{"compound": "bare InAs(110) surface", "system": "N atom (in C2H6N; bonded to 2 C, and to In of the surface) of the adsorbed product of the step Hf(NMe2)4 → Hf(NMe2)3* + NMe2*, adsorption density 0.64 nm⁻²", "method": "r²SCAN+rVV10", "remark": "the product may have lower forms", "N-C bond length (min) [angstrom]": 1.44, "longest N–C bond length [angstrom]": 1.45, "r(N_ads–In_surf) [angstrom]": 2.10, "height relative to the topmost heavy atom of the surface before adsorption [angstrom]": 1.7}
{"compound": "pristine NiSi(010) in the Pnma setting with b as the smallest lattice parameter", "system": "N atom (bonded to 2 C and Ta, and to Ni of the surface) of intact adsorbed Ta(NMe2)5, adsorption density 0.44 nm⁻²", "method": "r²SCAN+rVV10", "remark": "the thin slab distorts; the surface is metastable, as it has a lower form; at best metastable, as a reacted form is lower", "N-C bond length (min) [angstrom]": 1.46, "longest N–C bond length [angstrom]": 1.48, "interatomic distance between bonded N and Ta atoms [angstrom]": 2.21, "r(N_ads–Ni_surf) [angstrom]": 2.14, "height relative to the topmost heavy atom of the surface before adsorption [angstrom]": 2.4}
{"compound": "hydroxylated (-111) face of monoclinic-phase ZrO2 bearing 4.5 bridging OH groups per square nanometer", "system": "N atom (bonded to 3 C, and to Zr of the surface) of intact adsorbed NEt3, adsorption density 0.75 nm⁻²", "method": "r²SCAN+rVV10", "N-C bond length (min) [angstrom]": 1.47, "longest N–C bond length [angstrom]": 1.48, "r(N_ads–Zr_surf) [angstrom]": 2.81, "height relative to the topmost heavy atom of the surface before adsorption [angstrom]": 1.3}